{"formula": "low-density amorphous structure of InGaZnO4 at 4.75 grams per cubic centimetre", "case": "nearest metal to an H on metal at an O vacancy holding one H (charge -1; with two electrons trapped on metals)", "xc": "r2SCAN ΔSCF", "remark": "not checked against measurements; a learned potential made the glass; some sites may ionize in a larger cell; some sites aren't minima in HSE06; most sites are probably less stable than at charge +1", "In 3d binding energy shift scatter (1σ, 4 sites where the selected atom is In) [eV]": 0.34}